{"formula": "amorphous In-Ga oxide (In:Ga = 1:5)", "case": "Ga atom (bonded to 6 O; 3.74 Å from the defect) at interstitial H (charge -1; as H on metal; nearest metals Ga at 1.7 Å, In at 1.8 Å, Ga at 2.3 Å, In at 2.8 Å and Ga at 3.6 Å)", "xc": "LAK on r2SCAN geometries", "remark": "such values missed their lab check; a learned potential made the glass; usually not the lowest form at this charge", "quadrupole coupling C_Q of ⁷¹Ga [MHz]": 8.2}